[ωB97X-D3(BJ)] reactant complex of the gas-phase protonolysis Co(acac)2 + CH3CH(CH3)OH → Co(CH3CH(CH3)O)(acac) + Hacac, quartet; Hacac: acetylacetone (enol), acac: acetylacetonate: H-O distance (bond that the reaction forms) = 1.95 Å, H-O Mayer bond order (bond that the reaction forms) = 0.04
[ωB97X-D3(BJ)] TS of the protolysis Ta(CH3O)4(NH2)(g) + NH3(g) → Ta(CH3O)3(NH2)2(g) + CH3OH(g), on the singlet potential energy surface: H-O distance (forming bond) = 1.16 Å, H-O Mayer bond order (forming bond) = 0.54
[ωB97X-D3(BJ)] gas-phase reaction Mo(MeCp)(CO)(NO) + C6H5OH → MoH(OC6H5)(MeCp)(CO)(NO), second reactant: a molecular model of a phenolic hydroxyl; surface modeled: an oxidised carbon mask, or a resist (remark: the path may end in a higher isomer of the product): H-O distance (broken bond, in the product) = 3.49 Å, H-O Mayer bond order (broken bond, in the product) = 0.00, Mo-H distance (new bond in the product) = 1.69 Å, Mo-H Mayer bond order (new bond in the product) = 0.77, Mo-O distance (new bond in the product) = 2.03 Å, Mo-O Mayer bond order (new bond in the product) = 0.69
[ωB97X-D3(BJ)] gas-phase silylation MoO2(acac)2 + SiH2Cl2 → MoO2(SiHCl2)(acac) + Hacac, Hacac: acetylacetone (enol), acac: acetylacetonate: H-O distance (new bond in the second product) = 1.01 Å, H-O Mayer bond order (new bond in the second product) = 0.86
[ωB97X-V] the reactant complex of the gas-phase protolysis Ni(acac)2 + HCOOH → Ni(HCOO)(acac) + Hacac, triplet; Hacac: acetylacetone (enol), acac: acetylacetonate: H-O distance (bond that the reaction forms) = 1.52 Å, H-O Mayer bond order (bond that the reaction forms) = 0.17
[ωB97X-D3(BJ)] gas-phase reaction Hf(MeCp)2(CH3)2 + Si(OH)2(OSiH3)2 → Hf(OSi(OH)(OSiH3)2)(MeCp)2(CH3) + CH4, second reactant: a molecular model of a geminal silanol; surface modeled: silica: H-O distance (reacting bond in the second reactant) = 0.96 Å, H-O Mayer bond order (reacting bond in the second reactant) = 0.93